First-principles data

Ga4YLaCa2SiGe3 in Cm / r²SCAN+SOC (remark: doubtful: it includes the strain energy of another functional's geometry) / ΔH_mix relative to Ca2LaYGa4Si4 (C2/m) and Ca2LaYGa4Ge4 (C2/m) 2.355 meV per atom